First-principles data

Formula; Symmetry; System; Method; Remark; Density of states N(E) averaged over approximately EF ± 0.2 eV [states/eV per atom]
Y4ScSb5; -; slab model of the (100) surface, ≈14-Å-thick layer, film plane {310} in the underlying cubic frame, outermost Y exchanged for Lu; PBEsol; -; 0.186
Y3ScIr4; P4/mmm; (110) surface, 4.6 Å film; r2SCAN; doubtful; 0.470
BaRu2As2; -; slab model of the (101) surface, ca. 8 Å thick, in the ordered crystal's own setting, outermost As sites occupied by Sb; BLYP; -; 0.978
TiTaW; P3m1, No. 156; (11-20) surface, slab thickness = 11.3 Å; r2SCAN; -; 1.085